Computed values

* sphalerite zinc selenide, aluminum-for-zinc substitution complexed with a lithium-for-zinc substitution (AlZn–LiZn), charge 0, atom: Li with 4 Se at 2.46 to 2.51 Å, part of the defect: r2SCAN QTAIM atomic charge of Li in the ground state 0.84 e
* pristine C54 TiSi2(001), surface Si atom (bonded to 3 Si and 4 Ti, and to Si of the adsorbate; 0.1 Å above the adsorbate-free surface's top heavy atom) beside reacted SiMeCl3 (split into CH3Cl2Si (on Si and Ti) and Cl (on Ti)), adsorbed at an areal density of 0.64/nm²: r2SCAN on r2SCAN+rVV10 geometries (remark: the thin slab distorts; the surface is metastable, as it has a lower form; other products may be lower) Q_Bader of Si (ground state) -0.18 e, Bader charge of Si with the core hole (hole charge included) -1.03 e
* ruthenium aluminide (RuAl) in Pm-3m, #221, bismuth-for-ruthenium substitution (BiRu), chemical potentials bounded by the elemental phases or spontaneous vacancy formation, competing compounds not considered: optB86b-vdW on r2SCAN geometries (remark: not checked against measurements; may not be converged with the cell's size) Bi impurity formation energy in the Ru-rich limit, referenced to bulk Bi 2.64 eV, Bi impurity formation energy in the Al-rich limit, referenced to bulk Bi 1.38 eV
* H3O⁺-mediated Si–N hydrolysis in the SiN_x cluster model SiF3-NHSiH3 in aqueous acid, no further explicit waters, etchant at 1 mol/L, associative path: LC-ωPBE-D3(BJ)/SMD//B3LYP-D4 (remark: this method missed its lab check; with so few waters the barrier may be far off; ωB97M-V's Si-N barriers are far below those from measured etch rates) ΔG‡(25 °C, largest rise from reactants or any earlier minimum) 97.5 kJ mol⁻¹, log10 of the Eyring rate constant per bond (s⁻¹) at 25 °C and 1 M etchant -4.3
* first transition state in the aqueous cleavage of the Si-N bond of Si(OH)3-N(SiH3)2 (a cluster model of silicon nitride) by acetic acid, 3 further explicit waters, etchant at 1 mol/L, associative path; at this point: Si-O forms: B3LYP-D4/C-PCM distance between the central Si and the leaving N 1.831 angstrom, imaginary frequency magnitude 39 cm^-1, length of the forming Si–O bond 2.840 angstrom, angle θ between the incipient bond and the bond to the leaving group (LG) 170 degrees
* (In, Cl) co-doped rutile TiO2 with 1 In replacing Ti and 1 Cl replacing O in 16 formula units, lowest-energy configuration found, relaxed at zero stress, space group Cm, ideal rutile axes a ≤ b, single domain, clamped, 0 K: LDA (remark: the same calculation in r2SCAN+rVV10 missed its lab check; the rutile cell can't hold a distortion that may lower it; a very soft mode makes the permittivity uncertain along one axis; the cell is polar, so this may be a frozen ferroelectric's response; undoped rutile TiO2 comes out much too soft) orientationally averaged static dielectric constant 186, static εr (E ∥ a) 84.1, static permittivity εb 84.3, static relative permittivity along the c axis 388
* Ni/W(110) (single adatom, 1.5% biaxial tensile strain): PBEsol (remark: not checked against measurements) Ed (hopping, easiest direction) 0.501 eV
* zinc-blende GaP in F-43m, Si on Ga's site next to Si on Ga's site, in its lowest form at each charge: HSE06 (remark: not checked against measurements) V_rel (q = +1, EF = VBM) -6.6 Å³, relaxation volume in charge state +1 with the Fermi level at the conduction band minimum -9.8 Å³, (dE_f/dε_∥)_min over orientations, (001) biaxial strain, tension positive, q = +1, EF = E_VBM -44 meV/%, maximum dE_f/dε over defect orientations for biaxial tensile strain in the (001) plane, q = +1, EF at the VBM 84 meV/%, strain derivative of the defect formation energy for uniaxial stress along [110] (tensile strain positive), charge state +1, EF at the VBM, minimum over defect orientations -87 meV/%, max. dE_f/dε over orientations (uniaxial stress ∥ [110], tensile ε > 0, q = +1, EF = E_VBM) 43 meV/%
* gas-phase oxidative addition Ru(CH3)Cp(CO) + CH3OH → RuH(CH3O)(CH3)Cp(CO): transition-state theory with Eckart tunneling on ωB97M-V//ωB97X-D3(BJ) (remark: this method missed its lab check on rates; may be far slower at low pressure) log10(k∞/cm³ molecule⁻¹ s⁻¹) at 100 °C -20.9, log10(k∞/cm³ molecule⁻¹ s⁻¹) at 200 °C -19.8, log10(k∞/cm³ molecule⁻¹ s⁻¹) at 300 °C -19.0, log10(k∞/cm³ molecule⁻¹ s⁻¹) at 400 °C -18.4
* freestanding (0001)-oriented α-Al2O3 (corundum structure, R-3c) film 7 cation layers thick, 4.8 × 4.8 × 13.0 Å indexing cell, p(2×2), bare, 2 Mg_Al with 1 V_O per 78 Å² cell, dopants away from both surfaces in the middle layers: r2SCAN+rVV10 (remark: not checked against measurements) mean Mg ECoN 4.8, mean distance from Mg to its bonded neighbours 1.965 angstrom, average Bader charge on the magnesium atoms 1.65 e, d_min(Mg–Mg) 3.44 angstrom, min. V_O–Mg spacing 1.99 angstrom, mean change of the bond vectors well away from the dopants 0.01 angstrom
* C2/NbSi2(10-12) (Si-terminated, Si precoverage 11.7 nm⁻²), surface cell area 1.53 nm²: optB88-vdW//rev-vdW-DF2 (remark: the same calculation in rev-vdW-DF2 missed its lab check on clean surfaces; the surface itself rearranges; the layer rearranges into a lower form than its reference) E_f (vs. CH4(g), H2(g)) 3.92 eV, change in E_ads with respect to the pristine surface (positive = less strongly bound) 0.66 eV
* ZrF4 in the amorphous phase, reaction Zr* + 4 F* + CH3OH(g) → Zr vacancy + ZrF3(OCH3)(g) + HF(g) at a top Zr atom (originally bonded to 6 F), 1.39 nm² surface cell: r2SCAN+rVV10 (remark: this method missed its lab check on which materials etch; one site of one small amorphous model) overall energy of reaction per atom etched 3.35 eV
* w-Ga0.67Sc0.33N(0001) capacitor (Au(111) electrodes, shorted, V = 0), thickness 8 cation planes, cation-ordered alloy (zigzag chains of the less abundant cation), fcc-Au strained in plane to the ferroelectric, atomically sharp interfaces, monodomain: LDA on r2SCAN+rVV10 geometries (remark: not checked against measurements) out-of-plane electric field Ez inside the film (negative if antiparallel to P) -2.8 MV/cm
* α-In2Se3-type monolayer of In2Se2Te (Se-In-Se-In-Te from the bottom), relaxed from polar initial positions, fourfold metal on the lower side, sixfold on the upper: LDA (remark: not checked against measurements; rough, as the gap is nearly or fully closed) thickness t between the top and bottom planes of atoms 6.82 angstrom, height of the central anion layer above the metals' mean position 0.459 angstrom, out-of-plane 2D polarization (positive upward) -7.35 pC/m, voltage of the top-side vacuum with respect to the bottom-side vacuum -0.831 V
* beta-Ga2O3 in C2/m, Be on Ga's site next to F on O's site, in its lowest form at each charge: r2SCAN (remark: the supercell may bias an open shell's anisotropy; not checked against measurements) ∂E^f/∂ε_biax, (001) plane, tensile ε > 0, q = +1, EF = VBM 60 meV/%, formation energy change per unit tensile strain under [100] uniaxial stress, q = +1, EF at the valence band maximum 0 meV/%
* ruthenium (Ru) in P63/mmc, #194, interstitial oxygen atom paired with a substitutional sulfur atom on the ruthenium site, pair at 2.11 Å in a cell of 96 lattice sites, no bridging host atoms, 3 Ru in the first shell of O: r2SCAN (remark: not checked against measurements; the interaction reaches far, so further shells and periodic images may matter) pair binding energy (positive when binding is favorable) 1.213 eV
* copper(I) iodide (CuI) in F-43m, #216, sheared along [11-2] on (111), cell otherwise free to relax: r2SCAN frequency of the softest non-translational phonon mode in a small supercell under 42% shear strain (negative values denote imaginary modes) 0.95 THz
* ScAl in Pm-3m, #221, unsupported (100) film with a thickness of 1.18 nm, made, 7-layer slab, Al-terminated on both sides: r2SCAN separation of atomic planes 1 and 2 from the top after relaxation 1.519 angstrom, separation of atomic planes 2 and 3 from the top after relaxation 1.706 angstrom, separation of atomic planes 3 and 4 from the top after relaxation 1.728 angstrom
* the gas-phase oxidative addition MoBr4 + CH4 → MoH(CH3)Br4: ωB97X-D3(BJ) Mo Hirshfeld charge (product) 0.54 e
* non-crystalline In–Ga–Zn oxide with [In]:[Ga]:[Zn] = 10:1:1, In atom (bonded to 5 O; 3.85 Å from the defect) at an O vacancy holding one H (charge -1; as H on metal; the missing O was bonded to 4 In; nearest metals In at 2.0 Å, In at 2.5 Å, In at 2.5 Å, Ga at 2.7 Å and In at 3.2 Å): HSE06 on r2SCAN geometries (remark: such values missed their lab check, which had only other elements; a learned potential made the glass; it may ionize in a larger cell; metals trap two of the electrons, and in HSE06 such forms are almost never as stable as charge +1; includes a lasting rearrangement of the glass) ¹¹⁵In quadrupolar coupling constant C_Q 126 MHz
* hydroxylated α-Al2O3(0001) surface with 15.3 bridging OH groups per nm², band of the Al-O stretch of OH bonded to two Al (mixed with the Al-O stretch of OH bonded to two Al and Ru; one mode per cell) at the reacting site after the step O-H* + Ru(EtCp)2 → O-Ru(EtCp)* + EtCpH, cell area 1.4 nm²: rev-vdW-DF2 (remark: not checked against measurements; the product may have lower forms; less sure, as it couples to atoms that were held) integrated IR absorption intensity per cell, polarised along the surface normal 0.3 km/mol
* the reaction HCOOH* → CHOH* + O* on Ir(111) precovered with 2.9 PF3 per nm², 1.03 nm² cell: RPBE//rev-vdW-DF2 (remark: any barrier to entering the layer is left out) ETS − E(gas-phase reactant) 1.29 eV
* 4H-silicon carbide, beryllium-for-silicon substitution complexed with a chlorine-for-carbon substitution (BeSi–ClC), h site of C, k site of Si, net magnetization 0 μB in the +1 charge state and 1 μB in the 0 charge state, +1 charge state in a metastable structure: HISS (remark: such values missed their lab check) vertical emission energy for recombination of a conduction band electron with the defect in charge state +1 0.19 eV, vertical defect-to-conduction-band transition energy, initial charge 0 1.57 eV, vertical optical emission energy, defect to valence band, charge 0 before capture 2.11 eV, vertical photoionization energy for hole emission from charge state +1 3.49 eV
* an S vacancy with added 2 H near the interface of amorphous HfO2 on monolayer MoS2, 1.5 Å into the monolayer MoS2 from interface 1: r2SCAN+rVV10 (remark: one site in one model; a nearby site is lower; a lower state of another sort isn't counted; a broken-symmetry spin state; its depth differs with its charge; not checked against measurements) E_bind(2 H) referenced to free atoms, positive for binding, q = -1 for both initial and final states 5.20 eV, binding energy (positive if bound) relative to 2 free H atoms (Fermi level at the CBM of monolayer MoS2) 5.55 eV